| Formula | Symmetry | Case | lab value | Method | Remark | Result |
|---|---|---|---|---|---|---|
| orthorhombic WSn3S8 | Imm2, orthorhombic | - | - | PBE+D3(BJ) | - | density of states within about 0.4 eV of the Fermi energy 0.223 states/eV per atom |
| CaSrZr2O6 | P4/mmm | - | - | r2SCAN | - | ΔEf -3.47 eV per atom |
| monoclinic Mg2CdIn2SiO8 | Cm, monoclinic | under biaxial strain of +1.6% in the (001) plane | - | rSCAN | - | volume per atom 12.1 Å3/atom |
| orthorhombic Ti3Al5 | Pmmm, orthorhombic | - | - | PBEsol | - | density of states within about 0.2 eV of the Fermi energy 0.588 states/eV per atom |
| orthorhombic HfNbGe4 | F222, orthorhombic | under biaxial strain of +3% in the (001) plane | - | PBE | - | volume per atom 18.0 Å3/atom |
| hexagonal Sm6Hf3W4Ni | P63/mmc, hexagonal | - | - | PBE | - | ΔEf 0.21 eV per atom |
| rhombohedral AgLiTa2O6 | R3, rhombohedral | - | - | MS2 | - | volume per atom 11.5 Å3/atom |
| dhcp Al | P63/mmc, hexagonal | under biaxial strain of +1% in the (0001) plane | - | PBEsol | - | strain perpendicular to the (0001) plane -0.417 % |
| Sc2GaAl3N6 | Cm | - | - | PBEsol | - | volume per atom 11.8 Å3/atom |
| tetragonal La2Pd2Cd | P4/mbm, tetragonal | - | - | PBE | - | calculated energy band gap 0.00 eV |
| trigonal HfSSe | P3m1, trigonal | +1.5% biaxial strain parallel to (0001), zero out-of-plane strain | - | vdW-DF | without LO-TO splitting | top zone-centre optical mode 281 cm-1 |
| orthorhombic Pd2Au | Cmcm, orthorhombic | at 8 GPa | - | EAM (force field) | - | volume per atom 14.8 Å3/atom |
| HgZnS2 | R3m | -2.4% biaxial strain in the (11-20) plane | - | PBEsol | - | elastic strain energy 8.719 meV atom⁻¹; ⟨σ∥⟩ (tension positive) -2.516 GPa |
| γ-TiAl | P4/mmm | on the lattice of TiGa | unstrained TiAl (γ, P4/mmm): Poisson's ratio 0.238 | r2SCAN | - | elastic constant C13 112.7 GPa; elastic constant C33 191.7 GPa; elastic constant C44 139.8 GPa; Poisson's ratio (Hill) 0.255; longitudinal wave speed cL in a polycrystal 7.881 km s⁻¹; polycrystalline shear wave velocity 4.517 km s⁻¹ |
| hexagonal GaNbC2 | P63mc, hexagonal | keeping the GaVC2 lattice | - | PBE | - | lowest zone-centre optic mode frequency (negative when imaginary) 62.93 cm-1 |
| anti-Th3P4-type La4Bi3 | - | - | - | r2SCAN | - | volume per atom 34.4 Å3/atom |
| Bi2Te3 | - | sheet, +2% biaxial strain in its plane | - | r2SCAN | - | electron affinity 4.58 eV |
| MnZnTe2 | Cm | +1.5% biaxial strain in the (010) plane | - | MACE-MPA-0 (machine-learned potential) | - | volume per atom 32.0 Å3/atom |
| 2H-TaS2 | P63/mmc | at 6 GPa | - | optB88-vdW | - | calculated energy band gap 0.00 eV |
| rhombohedral Ti3Mo3Cu7 | R3m, rhombohedral | - | - | r2SCAN | - | ΔEf 0.06 eV per atom |
| trigonal Al2B2N3P | P3m1, trigonal | - | - | PBE+D3(BJ) | - | calculated density 2.721 g/cm^3; average nearest-neighbour interatomic distance 1.861 Å; lattice parameter along the a axis 2.645 Å; lattice constant c 14.96 Å; first-shell ⟨d⟩ at the Al site 2.345 Å |
| orthorhombic BaSrHfTiO6 | Pmmm, orthorhombic | - | - | PBE | - | ΔEf -3.22 eV per atom |
| beta-Ga2O3 | C2/m | +4.5% biaxial strain in the (001) plane | - | PBEsol | - | elastic strain energy 40.65 meV atom⁻¹; ⟨σ∥⟩ (tension positive) 13.92 GPa |
| tetragonal PdFeCo3Ni3 | P4mm, tetragonal | - | - | PET-OMat-S (machine-learned potential) | - | ΔEf 0.00 eV per atom |
| hexagonal WMo6C7 | P-6m2, hexagonal | - | - | PBE | - | volume per atom 10.4 Å3/atom |
| CoNi3Si8 | Pmmm | -2% biaxial strain in the (001) plane | - | PBE | - | density of states within about 0.4 eV of the Fermi energy 0.203 states/eV per atom; elastic strain energy 9.482 meV atom⁻¹; ⟨σ∥⟩ (tension positive) -5.742 GPa |
| trigonal CdZn2Te3 | P3m1, trigonal | uniaxial strain ∥ [1-100]: +2% | - | LDA | - | reciprocal of the direction-averaged inverse hole effective mass 0.177 mₑ; elastic strain energy 1.914 meV atom⁻¹; tension-positive uniaxial stress 1.065 GPa |
| monoclinic In3GaP2As2 | Cm, monoclinic | under biaxial strain of -1% in the (001) plane | - | PBE | - | volume per atom 26.2 Å3/atom |
| cubic MnZn3 | Pm-3m, cubic | - | - | PBEsol | not the ground state | Debye temperature from elastic constants 384.6 K |
| YLaCl6 | P-6 | +3% biaxial strain in the (0001) plane | - | PBEsol | doubtful | reciprocal of the direction-averaged inverse hole effective mass 1.129 mₑ |
| tetragonal La2ScFeO6 | P4/mmm, tetragonal | keeping the La2ScAlO6 lattice | - | LDA | - | magnetic moment 0.22 μ_B/atom |
| monoclinic YSc2N3 | C2/m, monoclinic | - | - | r2SCAN | - | volume per atom 12.5 Å3/atom |